Calculations on V_O–S complex near the a-HfO2/a-In2O3 interface (z = 0.6 Å into amorphous In2O3, with z = 0 at interface 1) with r²SCAN (remark: one site in one model; a lower structure may be missing; not checked against measurements) yield a binding energy (positive if bound) relative to a free S atom (Fermi level at the CBM of amorphous In2O3) of 2.60 eV.
Calculations on V_O–S complex near the a-Al2O3/a-InGaZnO4 interface (z = 6.4 Å into amorphous InGaZnO4, with z = 0 at interface 1) with r²SCAN (remark: one site in one model; not checked against measurements) yield a binding energy (positive if bound) relative to a free S atom (charge 0 before and after) of 3.45 eV.